Calculated properties

[DFT (r2SCAN)] YbGa₂ (space group P6/mmm): occupation n_5d per Yb atom = 1.9, ytterbium 5d band centre (filled states only, Fermi level at zero) = -3.47 eV, occupation n_4f per Yb atom = 13.7, ytterbium 4f band centre (filled states only, Fermi level at zero) = -0.35 eV, occupation n_4s per Ga atom = 0.9, gallium 4s band centre (filled states only, Fermi level at zero) = -7.09 eV
[DFT (r2SCAN)] weberite-type La₃TaO₇: compression modulus = 130 GPa
[DFT (r2SCAN)] Pd₂PtAl₂ (space group Cmc2₁): N(E_F) = 0.30 per eV per atom
[DFT (r2SCAN)] SmScSe₃ (space group Cmcm): electron effective mass = 0.59 mₑ
[DFT (r2SCAN)] Mn₂Au₈In (space group C2/m): occupation n_3d per Mn atom = 5.4, manganese 3d band centre (filled states only, Fermi level at zero) = -3.60 eV, occupation n_5d per Au atom = 9.7, gold 5d band centre (filled states only, Fermi level at zero) = -4.75 eV, occupation n_5s per In atom = 1.4, indium 5s band centre (filled states only, Fermi level at zero) = -6.06 eV
[DFT (r2SCAN)] Tl₂CaHgF₆ (space group P1̄): occupation n_2p per F atom = 5.7, barycentre of the filled part of the F 2p band referenced to the valence band edge E_v = -2.31 eV
[DFT (r2SCAN)] Fe3PtO (space group Pm-3m): nearest-neighbour Fe–O distance = 1.97 angstrom, nearest-neighbour Fe–Pt distance = 2.78 angstrom
[hybrid DFT (HSE06)] Ca₂Ni₃PtP₄ (space group P4̄m2): calculated energy band gap = 0.00 eV